Computed values

formula  symmetry  system  lab value  functional  remark  result
tetragonal HfS$_3$Sr  P4mm, #99  -  -  PBEsol  -  V/N 24.3 Å³/atom
tetragonal HfN$_2$Y  P4/mmm, #123  lattice fixed to that of LaHfN$_2$  -  SCAN  -  mean density of states in a window of roughly ±0.2 eV centred on E$_F$ 0.227 states/eV per atom; avg. Fermi velocity v$_F$ 8.694 10⁵ m/s
HfSi5C5Sn  P3m1  at 15 GPa  -  r²SCAN  doubtful  mean density of states in a window of roughly ±0.4 eV centred on E$_F$ 0.170 states/eV per atom
cubic AlP  -  -1.2% (110) biaxial strain  unstrained AlP (F-43m): zone-centre TO phonon = 13.2 THz  LDA  without LO-TO splitting  highest Γ-point phonon frequency 450 cm⁻¹
orthorhombic BeCa$_3$F$_8$  Cmmm, #65  -  -  PET-MAD-S 1.6 (machine-learned potential)  -  E$_{form}$ -3.78 eV atom⁻¹
8H-CSi  -  +2% (0001) biaxial strain  -  GFN1-xTB (tight binding)  -  strain energy E$_s$ 13.35 meV per atom; average in-plane stress (tensile positive) 9.178 GPa
trigonal Ge$_9$Si$_6$Sn  P3m1, #156  -1.2% (0001) biaxial strain  -  PBE  -  strain energy E$_s$ 3.182 meV per atom; average in-plane stress (tensile positive) -1.833 GPa
Ti3ReS8  P-6m2  at 0.5 GPa  -  vdW-DF  -  V/N 20.5 Å³/atom